crystal & space group & case & method & remark & result \\
\hline
β-Si$_{3}$N$_{4}$(0001) with OH and NH coverages of 6.0 and 6.0 nm⁻² & - & etch step (*N)2SiF2 + HF(g) + NH3(g) → (*N)SiF3 + *NH + NH3(g) (HF breaking the Si-N back bond, with NH3 as the proton's relay; once the site has reacted with 1 HF; the site also has a dative bond to *NH2), 1.50 nm² cell & transition-state theory on RPBE//r2SCAN+rVV10 & r2SCAN+rVV10 missed its lab check on barriers; a higher saddle may lie on the way; a lower path may exist; a proton is already shared or passed in the adsorbed state; the saddle covers only a later part of the step; the surface is metastable, as it has a lower form & log10 of the rate constant of crossing the barrier in s⁻¹ (from the adsorbed state, 25 °C) -21.1; log10 of the rate constant of crossing the barrier in s⁻¹ (from the adsorbed state, 250 °C) -6.5; log10 of the rate constant of crossing the barrier in s⁻¹ (from the adsorbed state, 600 °C) 1.4 \\
otherwise clean GaN(10-10) & - & reaction H2(g) + Cl* → H* + HCl(g) (exchange with a surface group; the molecule's H atom bonds to the surface group's Cl atom, and the rest of the molecule stays on the surface) at a surface Ga atom, a neighbouring N bears H, 1.32 nm² cell & r2SCAN+rVV10 & the saddle covers only part of the step & zero-point correction to the activation barrier (from the adsorbed state) -0.05 eV; zero-point correction to the transition-state energy (relative to the separated reactants) 0.06 eV \\
m-hafnium oxide & - & Ba–Ta defect pair (BaHf–TaHf), charge 0, spin 1/2, about C1 symmetry, nucleus: Ta with 7 O at 1.85 to 2.24 Å, part of the defect, 4.68 Å from the atom with the most spin & DD-PBE0 on HSE06 geometries & this charge is never the stable one & net spin on the atom (in its Voronoi cell) 0.000 electrons \\
chlorine-passivated Si(100)-2×1 surface with one chlorine atom on each dimer atom & - & etch step Cl2(g) → Cl (on the site's neighbour Si and the site's own Sn) + Cl (on the site's own Sn), with the surface's Si-Sn (the named bond) parted (the first reaction of Cl2 near the Sn-Si back bond of (*Si)2SnCl2; once the site has reacted with 1 Cl2; Sn in place of the reacting Si atom), 1.18 nm² cell & rev-vdW-DF2//r2SCAN+rVV10 & r2SCAN+rVV10 missed its lab check on barriers; a higher saddle may lie on the way; another bond may react more easily; includes the strain of a crowded layer & activation barrier (from the adsorbed state) 0.84 eV; transition-state energy (relative to the separated reactants) 0.58 eV; reverse barrier 2.56 eV; overall barrier (largest rise from any state to a later one) 0.84 eV \\
*H$_{2}$O → *OH + *H on PF$_{3}$*-precovered Ir(111), 2.9 PF$_{3}$* nm⁻² & - & 1.03 nm² cell & harmonic transition-state theory on r2SCAN+rVV10//rev-vdW-DF2 & the same calculation in rev-vdW-DF2 missed its lab check on clean surfaces' barriers & log10 of the forward rate constant in s⁻¹ (200 °C) 4.8; log10 of the forward rate constant in s⁻¹ (300 °C) 6.0; log10 of the forward rate constant in s⁻¹ (400 °C) 6.9; log10 of the backward rate constant in s⁻¹ (300 °C, per site at unit coverages) 7.6 \\
stack of 6 WSe$_{2}$ monolayers in AbA/BcB/AbA/BcB/CaC/BcB order from the bottom & - & sites lettered from the bottom, anions in capitals & r2SCAN+rVV10 & not checked against measurements & share of the valence band maximum on layer 6 from the bottom 8 %; conduction band minimum relative to the vacuum above (at 0.56 of the way from Γ to K) -3.838 eV; share of the conduction band minimum on layer 1 from the bottom 9 %; share of the conduction band minimum on layer 2 from the bottom 21 %; share of the conduction band minimum on layer 3 from the bottom 36 %; share of the conduction band minimum on layer 4 from the bottom 23 % \\
transition state of the gas-phase reaction Hf(CH3CH(CH3)O)4 + SiH3NHSiH3 → Hf(CH3CH(CH3)O)3(N(SiH3)2) + CH3CH(CH3)OH & - & singlet path; second reactant: a molecular model of an imide bridge; surface modeled: silicon nitride & ωB97X-D3(BJ) & - & Hf-O distance (breaking bond) 2.17 Å; Hf-O Mayer bond order (breaking bond) 0.53; H-N distance (breaking bond) 1.37 Å; H-N Mayer bond order (breaking bond) 0.35; Hf-N distance (forming bond) 2.32 Å; Hf-N Mayer bond order (forming bond) 0.46 \\
(110) face of bare niobium & - & ordered monolayer of the phosphonic acid C6H7O3P (R-PO(OH)2 → RPO3H* + ½ H2, R = phenyl), 4.34 molecules per nm², 2 per cell & optB88-vdW on rev-vdW-DF2 geometries & not checked against measurements; noisy by about 0.05 eV & work function of the uncoated surface 4.70 eV \\
amorphous 1:4:1 indium-gallium-zinc oxide & - & In atom (bonded to 5 O; 3.14 Å from the defect) at interstitial H (charge +1; as a hydroxyl; nearest metals Ga at 2.4 Å, In at 2.8 Å, Ga at 2.8 Å, Ga at 3.0 Å and In at 3.1 Å) & r2SCAN & not checked against measurements; a learned potential made the glass; without the cell's charged background, about 0.2 eV higher per unit of positive charge; with the core hole its sign may differ & initial-state In 1s binding-energy shift (relative to its element's mean in the defect-free film) -0.26 eV; initial-state In 1s binding-energy shift (relative to the same atom without the defect) 0.11 eV \\
hafnium nitride (HfN) & Fm$\bar{3}$m, No. 225 & free-standing [100] nanowire (d = 0.62 nm), 12 atoms per repeat, as Hf6N6 & RPBE on rescaled r2SCAN geometries & this method missed its lab check on elements' work functions & work function 2.70 eV \\
Si3N4 on the polar faces of GaN & - & N atom (bonded to 1 H at 1.01 Å and 3 Ga at 1.95 to 1.96 Å; bonded to the added H; 6.2 Å into the GaN from the interface at the N face (000-1) of GaN) at interstitial H (charge +1; 5.2 Å into the GaN from the interface at the N face (000-1) of GaN) in a stack & HSE06 ΔSCF & atoms' shifts narrowly missed their lab check; one small model of the interface & core-level N 1s binding-energy shift (relative to the mean line inside the GaN without the defect) 1.32 eV \\
amorphous In-Ga-Zn oxide (In:Ga:Zn = 2:1:1) & - & O atom (bonded to 4 In; 3.75 Å from the defect) at interstitial H (charge -1; as a hydroxyl; nearest metals Zn at 2.6 Å, In at 2.7 Å, In at 3.0 Å, In at 3.1 Å and In at 3.1 Å) & r2SCAN & such values missed their lab check; a learned potential made the glass; metals trap two of the electrons, and in HSE06 such forms are almost never as stable as charge +1; includes a lasting rearrangement of the glass & quadrupole coupling C_Q of ¹⁷O 1.23 MHz; field-gradient asymmetry η 0.32 \\